DFT results

At the DFT (PBE) level, RhCo2Ni2C2 in Pbam, #55 shows a largest single-site spin moment (m_max) of 0.180 μ_B. At the PBE+U level, MnNi2V2O8 in Cmce shows a largest single-site spin moment (m_max) of 4.550 μ_B.